Ba3MnIr3O14 (space group Cm) by r²SCAN -> largest atomic moment 2.61 μB, magnetisation 0.00 T, size of the spin polarisation at Fermi level 0.00 %, lead of parallel spins over the best other order -16 meV per magnetic atom
Cr4Ti5Si3O20 (space group P1) by r²SCAN+U -> volume 10.7 Å³ per atom
LaSc3Si3 (space group Cc) by r²SCAN -> volume 21.2 Å³ per atom
NaFe4Sb12 (space group P2/m) by r²SCAN -> formation energy 0.15 eV per atom